{"compound": "MgAl2O4 spinel", "space_group": "Fd-3m", "system": "Ir on Al's site", "method": "DFT (r2SCAN)", "remark": "this charge state isn't settled", "shortest Ir–O bond length, q = -1 [Å]": 2.10, "magnitude of the Ir displacement from its lattice site for defect charge -1 [Å]": 0.00, "shortest Ir–O bond length, q = -2 [Å]": 2.11, "magnitude of the Ir displacement from its lattice site for defect charge -2 [Å]": 0.04}